First-principles data

Q: What does r2SCAN meta-GGA give for HfTa$_{15}$O$_{35}$ (P1)?
A: The volumetric mass density is 8.74 g/cm^3, the energy relative to competing phases is 76 meV per atom, the cohesive energy (E$_{coh}$) is 7.37 eV per atom and the total DOS at the Fermi energy is 0.11 per eV per atom.

Q: What does r²SCAN+rVV10 give for H2Si2O3 (P6mm)?
A: The formation enthalpy is -1.90 eV per atom.

Task: estimate the r²SCAN, of the electrons alone result for brannerite-type ZnV$_2$O$_6$.
Answer: linear birefringence 0.314 and optical refractive index 2.372

Q: What does r²SCAN+rVV10 give for elpasolite Cs$_2$KVF$_6$ (remark: the magnetic order is undecided)?
A: The net magnetization is 0.20 μB/atom.